First-principles data

formula	system	functional	remark	result
amorphous SiO2 with 4.1 F per nm²	ligand transfer F* + Si(CH3)3(NMe2) → NMe2* + SiF(CH3)3, which hands NMe2 to a top Si atom (originally bonded to 3 O and 1 F), 1.45 nm² cell	ωB97M-V//r2SCAN+rVV10 with a CCSD(T) cluster correction	not checked against measurements; one patch of a glass that a learned potential made; the surface is metastable, as it has a lower form	reactant adsorption energy before reaction (negative means binding) -0.56 eV; overall reaction energy, separated reactants to separated products -0.33 eV; reaction energy before product desorption, relative to the separated reactants -0.52 eV; product desorption energy 0.19 eV
stepped silicon (001)-(2×1) surface, rebonded SB edge structure, all other surface sites capped by H	reaction SnH4(g) → SnH3* + H* (dissociative adsorption) at the two atoms of the upper terrace's last dimer (bare Si and bare Si), cell cross-section 4.73 nm² parallel to the surface	rev-vdW-DF2//r2SCAN+rVV10	not checked against measurements	reactant adsorption energy (negative if bound) -0.38 eV; E(product) − E(separated reactants) -2.36 eV